First-principles data

W₃TiB₄ [Pmm2, #25]; rev-vdW-DF2; DOS near EF (about ±0.2 eV): 0.343 states/eV per atom
AuPtRuV [Pmmm, #47], (100) biaxial strain, ε = +3%; LDA (VWN); DOS near EF (about ±0.2 eV): 1.043 states/eV per atom; Fermi-surface average of vF: 2.527 10⁵ m/s; spin polarisation near the Fermi level: 46.20 %; maximum local spin moment: 0.722 μ_B
Ru₃Nb₂La [P4/mmm, #123], (100) biaxial strain, ε = +0.8%; GGA-PBEsol; DOS near EF (about ±0.2 eV): 0.693 states/eV per atom; energy relative to the unstrained structure: 2.378 meV per atom; mean in-plane normal stress in the tension-positive convention: 2.703 GPa
Au₂MgSrSi₂ [P-3m1, #164]; LDA; DOS near EF (about ±0.2 eV): 0.350 states/eV per atom
Sn2SiGe2 [R3m], at 4 GPa; rev-vdW-DF2; DOS near EF (about ±0.2 eV): 0.123 states/eV per atom
Co₄NbSc [F-43m, #216]; GGA-PBEsol; DOS near EF (about ±0.2 eV): 1.278 states/eV per atom
GaPdMg₅ [P4/mmm, #123]; revTPSS; DOS near EF (about ±0.2 eV): 0.323 states/eV per atom
WTa₃ [P2/m, #10]; HSE; DOS near EF (about ±0.2 eV): 0.824 states/eV per atom; Fermi-surface average of vF: 5.441 10⁵ m/s